Computed values

We ran ωB97M-V//ωB97X-D3(BJ) on the gas-phase dissociative electron attachment e⁻ + Ir(Me-amd)(C2H4) → Ir(C2H4)⁻ + Me-amd (Me-amd: N,N'-dimethylacetamidinato) (remark: not checked against measurements; a ground state's spin is unsure; spin-contaminated) and found that its thermochemical threshold energy at 0 K is 3.11 eV.
When the gas-phase dissociative ionization e⁻ + HfCp2(OMe) → HfCp(OMe) + Cp⁺ + 2 e⁻ is calculated with PBE0-D3(BJ)//ωB97X-D3(BJ) (remark: not checked against measurements), the thermochemical threshold energy at 0 K is 12.61 eV.
When the I-loss channel forming SiCl2I⁻ in DEA to gaseous SiCl2I2 is calculated with r2SCAN-D4//ωB97X-D3(BJ) (remark: not checked against measurements), the thermochemical threshold energy at 0 K is 0.01 eV.
We ran r2SCAN-D4//ωB97X-D3(BJ) on electron-impact ion-pair formation from gas-phase SbHCl2 giving SbCl2⁺ and H⁻ (remark: not checked against measurements) and found that its thermochemical threshold energy at 0 K is 10.17 eV.
When the gas-phase dissociative ionization e⁻ + WO2(OEt)2 → WO(OEt)2 + O⁺ + 2 e⁻ is calculated with r2SCAN-D4//ωB97X-D3(BJ) (remark: not checked against measurements), the thermochemical threshold energy at 0 K is 20.97 eV.
We ran ωB97M-V//ωB97X-D3(BJ) on the gas-phase dissociative electron attachment e⁻ + NiF(dmap) → Ni(dmap) + F⁻ (dmap: 1-dimethylamino-2-propoxo) (remark: not checked against measurements) and found that its thermochemical threshold energy at 0 K is 1.95 eV.
When the Br-loss channel forming SiHFI⁻ in DEA to gaseous SiHFBrI is calculated with PBE0-D3(BJ)//ωB97X-D3(BJ) (remark: not checked against measurements), the thermochemical threshold energy at 0 K is 1.66 eV.
When the gas-phase dissociative electron attachment e⁻ + VOBr → VO + Br⁻ is calculated with PBE0-D3(BJ)//ωB97X-D3(BJ) (remark: not checked against measurements), the thermochemical threshold energy at 0 K is 0.44 eV.
We ran PBE0-D3(BJ)//ωB97X-D3(BJ) on the gas-phase dissociative electron attachment e⁻ + nBuSH → CH2CH2SH + C2H5⁻ (parent molecule: 1-butanethiol) (remark: not checked against measurements) and found that its thermochemical threshold energy at 0 K is 3.94 eV.
We ran CCSD(T)//ωB97X-D3(BJ) on the gas-phase dissociative ionization e⁻ + SiMe(NEt2) → SiMe⁺ + NEt2 + 2 e⁻ (remark: not checked against measurements) and found that its thermochemical threshold energy at 0 K is 11.06 eV.
We ran r2SCAN-D4//ωB97X-D3(BJ) on the F-loss channel forming WCl3⁻ in DEA to gaseous WFCl3 (remark: not checked against measurements) and found that its thermochemical threshold energy at 0 K is 3.52 eV.
We ran ωB97M-V//ωB97X-D3(BJ) on the gas-phase dissociative electron attachment e⁻ + AsPhCl2 → AsPhCl + Cl⁻ (remark: not checked against measurements) and found that its thermochemical threshold energy at 0 K is -0.39 eV.
When the gas-phase electron–SiHFClBr collision process yielding the SiHFCl⁺ fragment ion, a neutral Br atom and 2 free electrons is calculated with PBE0-D3(BJ)//ωB97X-D3(BJ) (remark: not checked against measurements), the thermochemical threshold energy at 0 K is 12.17 eV.
We ran ωB97M-V//ωB97X-D3(BJ) on the gas-phase dissociative ionization e⁻ + RuH2(CO) → RuH(CO)⁺ + H + 2 e⁻ (remark: not checked against measurements) and found that its thermochemical threshold energy at 0 K is 10.73 eV.
When the electron-attachment-induced cleavage of vapor-phase GeOCl into neutral GeCl and the atomic oxygen anion is calculated with CCSD(T)//ωB97X-D3(BJ) (remark: not checked against measurements), the thermochemical threshold energy at 0 K is 2.67 eV.
We ran PBE0-D3(BJ)//ωB97X-D3(BJ) on the reaction Fe(CO)4(PH3)(g) + e⁻ → Fe(CO)4⁺(g) + PH3(g) + 2e⁻ (remark: not checked against measurements; the double hybrid and the other functionals disagree; a ground state's spin is unsure) and found that its thermochemical threshold energy at 0 K is 8.61 eV.
When the EI fragmentation TaO(OH) + e⁻ → [OH]⁺ + TaO + 2e⁻ (gas phase) is calculated with r2SCAN-D4//ωB97X-D3(BJ) (remark: not checked against measurements), the thermochemical threshold energy at 0 K is 18.14 eV.
We ran CCSD(T)//ωB97X-D3(BJ) on the gas-phase dissociative electron attachment e⁻ + HNEt2 → NHEt⁻ + C2H5 (parent molecule: diethylamine) (remark: not checked against measurements) and found that its thermochemical threshold energy at 0 K is 2.88 eV.
When the gas-phase ion-pair formation e⁻ + SiHEt2 → SiHEt⁻ + C2H5⁺ + e⁻ is calculated with PBE0-D3(BJ)//ωB97X-D3(BJ) (remark: not checked against measurements), the thermochemical threshold energy at 0 K is 9.93 eV.
We ran ωB97M-V//ωB97X-D3(BJ) on I⁺ fragment ion production via e⁻ + CF2ClI → CF2Cl + I⁺ + 2e⁻ in the gas phase and found that its thermochemical threshold energy at 0 K is 12.37 eV.
When the gas-phase dissociative electron attachment e⁻ + InH2(SiMe3) → InH2⁻ + SiMe3 is calculated with B2GP-PLYP-D3(BJ)//ωB97X-D3(BJ) (remark: not checked against measurements), the thermochemical threshold energy at 0 K is 1.39 eV.
We ran CCSD(T)//ωB97X-D3(BJ) on the gas-phase dissociative electron attachment e⁻ + GeMe2I2 → GeMe2I + I⁻ (remark: not checked against measurements) and found that its thermochemical threshold energy at 0 K is -0.05 eV.
We ran ωB97M-V//ωB97X-D3(BJ) on the gas-phase dissociative ionization e⁻ + Hf(CF3)(OMe)3 → Hf(OMe)3⁺ + CF3 + 2 e⁻ (remark: not checked against measurements) and found that its thermochemical threshold energy at 0 K is 9.57 eV.
We ran B2GP-PLYP-D3(BJ)//ωB97X-D3(BJ) on the gas-phase dissociative electron attachment e⁻ + Bi(vinyl) → Bi⁻ + C2H3 (remark: not checked against measurements) and found that its thermochemical threshold energy at 0 K is 1.12 eV.